DFT results

| Compound | System | Functional | Remark | ¹⁷O NMR quadrupolar coupling parameter C_Q [MHz] |
|---|---|---|---|---|
| a-InGaZnO4 (low density, 4.75 g/cc) | O atom (bonded to 1 Ga and 2 Zn at 1.80 to 2.10 Å), defect-free, melt-quenched sample 2 | LAK on r²SCAN geometries | such values missed their lab check; a learned potential made the glass | 4.21 |